bare Ru(0001) versus methylated amorphous SiO2 (a model of SiOCH), with 2.8 Si-CH3 and 1.4 OH per nm², initial uptake of bis(2,4-dimethylpentadienyl)ruthenium after the inhibitor acetic acid (100 Pa; a full layer wherever it stays), precursor at 10 Pa | transition-state theory on optB88-vdW//r2SCAN+rVV10 (no better than guessing on published processes) (remark: r2SCAN+rVV10 missed its lab check on sticking probabilities; first steps on ideal surfaces, not a film's selectivity; one patch of a glass that a learned potential made; the slab may have a lower form; this approach missed its lab check on selectivity; uptake on Ru(0001) is rough; uptake on SiOCH is rough) | log10 of the uptake selectivity for Ru(0001) over SiOCH (ratio of rates) at 150 °C -25.8 | log10 of the uptake selectivity for Ru(0001) over SiOCH (ratio of rates) at 250 °C -21.2 | log10 of the uptake selectivity for Ru(0001) over SiOCH (ratio of rates) at 350 °C -18.2